Computed values

compound; case; method; remark; result
Si(100)-(2×1) slab fully H-capped at the dimers, one H per dimer atom; "etch step Cl2(g) → Cl (on a further Si and a further Si) + Cl (on a further Si), with the surface's Si-Si parted (the first reaction of Cl2 near the Si-Si back bond of (*Si)SiCl3; once the site has reacted with 2 HCl), surface area of 1.18 nm² per cell"; rev-vdW-DF2//r2SCAN+rVV10; not checked against measurements; "binding energy of the reactant on the surface before reaction (negative if bound) -0.24 eV; E(product) − E(separated reactants) -0.61 eV"
a-SiO₂ with 4.1 OH/nm²; "etch step (*O)SiF3 + CF2(g) → SiF3-CF2-*O (CF2 inserting into the Si-O back bond; once the site has reacted with 2 HF), reactant-state bonds at one Si centre: r(Si–F) = 1.56/1.57/1.57 Å, r(Si–O) = 1.60 Å, cell area = 1.45 nm²"; HSE06-D3(BJ)//r2SCAN+rVV10; "not checked against measurements; one patch of a glass that a learned potential made; one site of one small amorphous model; the surface is metastable, as it has a lower form"; "binding energy of the reactant on the surface before reaction (negative if bound) -0.38 eV; E(product) − E(separated reactants) -0.87 eV; ΔE_rxn (separated reactants → product, most favourable site found) -0.93 eV"